Calculated properties

1. Sr+Ta co-substituted HfO2 with the tetragonal P42/nmc structure (cation-site fractions: 6.25% Sr, 12.5% Ta), fully relaxed, single Hf26Ta4Sr2O64 SQS: r2SCAN meta-GGA (remark: the same calculation in r2SCAN+rVV10 missed its lab check; the tetragonal cell is distorted, and is tetragonal only on average) E − E_Pca2_1 16.9 meV per formula unit
2. non-polar orthorhombic (Pbcn) ZrO2 with Ba on 6.25% of the cation sites and Ta on 12.5% of the cation sites, stress-free, one quasi-random Zr26Ta4Ba2O64 cell: HSE06 on r²SCAN+rVV10 geometries (remark: not checked against measurements) E − E_Pca2_1 -35.2 meV per formula unit
3. HfO2 in the tetragonal P42/nmc phase with 1.56% anion-site C substitution and compensating vacancies on 1.56% of the O sites, no applied stress or strain, modeled with a Hf32CO62 cell: r2SCAN meta-GGA (remark: the same calculation in r2SCAN+rVV10 missed its lab check; the tetragonal cell is distorted, and is tetragonal only on average) E − E_Pca2_1 40.5 meV per formula unit
4. antipolar orthorhombic (Pbca) ZrO2 with S on 6.25% of the anion sites, no applied stress or strain, modeled with a Zr32O60S4 cell: DFT (PBEsol) (remark: not checked against measurements) E − E_Pca2_1 -26.7 meV per formula unit
5. t-HfO2:Ho (P42/nmc) with 6.25% Ho on the cation sublattice and 1.56% charge-compensating V_O on the O sublattice, fully relaxed, single Hf30Ho2O63 SQS: DFT-LDA (remark: the same calculation in r2SCAN+rVV10 missed its lab check) E − E_Pca2_1 26.1 meV per formula unit